Simulation summary

r²SCAN run on intermetallic CaAg4In in F-43m, cubic finished: interband ε2 (3 eV) = 6.5, interband ε2 (5 eV) = 2.3
r²SCAN run on intermetallic WAl14 in P4_2/mnm, tetragonal finished: interband ε2 (3 eV) = 21, interband ε2 (5 eV) = 4.4